DFT results

compound	space group	case	functional	mean surface energy [J/m²]	mean tensile surface stress averaged over directions [N/m]
orthorhombic Hg2CdSeS2	No. 36	(110)-oriented surface, Hg2S2-terminated, with HgCdSeS beneath and, on the other side, HgCdSeS-terminated, with HgCdSeS beneath	r²SCAN+rVV10	0.34	0.2
monoclinic Sc5SiS5	No. 12	(001)-oriented surface, ScS-terminated, with Sc beneath and, on the other side, S-terminated, with ScS beneath	DFT-r2SCAN	0.97	0.2